r²SCAN run on Y4Pd2InGe4 (C2/m) finished: field gradient Vzz (Pd) = 1.70 ×10²¹ V/m², field gradient's asymmetry (Pd) = 0.25, quadrupole coupling size (Pd) = 27.2 MHz, highest NQR line (Pd) = 8.05 MHz, field gradient Vzz (In) = -6.71 ×10²¹ V/m², field gradient's asymmetry (In) = 0.49
r²SCAN run on CaCdPb (P-62m, No. 189) finished: energy of formation = -0.51 eV per atom
r²SCAN run on V2MoCr (F-43m, No. 216) finished: interband ε2 (3 eV) = 25, interband ε2 (5 eV) = 14
HSE run on SrSbO2F (P21/m, No. 11) finished: theoretical band gap = 3.97 eV
r²SCAN run on In5Al (P4/mmm, No. 123) finished: interband ε2 (3 eV) = 3.4, interband ε2 (5 eV) = 0.74
r²SCAN run on Ba2Pd3Cu (R-3m, No. 166) finished: mean interband ε2 from 800 to 2500 nm = 19
r²SCAN run on La2Ir3AuGa4 (P-4m2, No. 115) finished: elastic constant (C11) = 149 GPa, elastic constant (C12) = 116 GPa, elastic constant (C13) = 124 GPa, elastic constant (C33) = 179 GPa, elastic constant (C44) = 43.7 GPa, elastic constant (C66) = 9.0 GPa
HSE run on K2CeW3O12 (R-3m) finished: theoretical least direct gap = 3.34 eV, theoretical band gap with spin-orbit coupling = 3.27 eV, theoretical least direct gap with spin-orbit coupling = 3.27 eV
r²SCAN run on Y2RhIr3P4 (P-4m2, No. 115) finished: electrons per atom (filled shells, P 3p) = 3.5, band centre from the Fermi level (filled shells, P 3p) = -5.39 eV
r²SCAN run on Mg2Mn3TiS8 (C2/m) finished: shear modulus = 18.7 GPa, Young's modulus = 51.7 GPa, Poisson ratio = 0.38, density = 3.12 g/cm³, hydrostatic bulk modulus = 70.8 GPa, universal anisotropy index = 5.7
r²SCAN run on Y6AgAl5 (Cmmm, No. 65) finished: nearest neighbours (Y–Al) = 3.11 Å, nearest neighbours (Y–Ag) = 3.13 Å
r²SCAN+rVV10 run on Cu(NH3)5F2·NH3 (P21, No. 4) finished: net moment = 0.00 μB per atom